Calculations on Ge incorporated on the Al sublattice (next to 12 Sc) in intermetallic Sc₅Al₃ [C2/m, #12] (1 out of 12) with SG4 yield a density of states within about 0.4 eV of the Fermi level of 1.054 states/eV per atom.

With WC, we obtain for calcium monoaluminate [P2₁/m, #11] a theoretical widest gap near the Fermi level of 5.125 eV and a theoretical gap between filled and empty levels of 5.125 eV.

With mBEEF, we obtain for intermetallic CoMg₂In₂ [P4/mmm, #123] a formation energy of 0.11 eV/atom.

With HSE, we obtain for MgZn₂Se₂Te(010) [Cm, #8] (slab thickness = 4.2 Å) an ionization potential of 6.44 eV.